Simulation summary

PBEsol ΔSCF on r²SCAN+rVV10 geometries gives a surface Hf atom (bonded to 6 O, and to N of the adsorbate; 3.3 Å below the adsorbate-free surface's top heavy atom) beside intact adsorbed N2H4 on amorphous HfO₂ with 6.7 OH groups/nm² (surface concentration Γ = 0.84 nm⁻²) (remark: its lab check passed, but had no case like this; one small patch, and a learned potential made the glass; less sure for a transition metal in a compound) a core-level Hf 4f7/2 binding-energy shift (relative to the substrate's own line) of 0.25 eV.